First-principles data

Crystal & Symmetry & System & Method & Remark & Mean electron effective mass [electron masses] \\
\hline
ordered Ge$_{0.5}$Si$_{0.5}$O$_{2}$ & I4$_{1}$md, #109 & +2.25% uniaxial strain along [001] & PBEsol & - & 0.32 \\
Pb$_{3}$Zr$_{2}$TiO$_{9}$ & Amm2, #38 & - & r2SCAN & doubtful & 2.01 \\
Pb$_{2}$ZrSnO$_{6}$ & Fm$\bar{3}$m, #225 & - & PBEsol & - & 0.28 \\
SrInAlO$_{4}$ & R3m, #160 & on the lattice of CaInAlO4 & PBEsol & - & 0.32 \\